DFT results

Formula & Symmetry & Functional & Volume [Å3/atom] \\
\hline
MnCoFe4Pt2Pd2Ni2 & Pm & r2SCAN & 13.1 \\
La2Y4LiAg5 & I4/mmm & PBEsol & 24.2 \\
Ti3IrRh2 & P4/mmm & PBEsol & 14.5 \\
Ti4MoCo3 & P4/mmm & EAM (force field) & 14.9 \\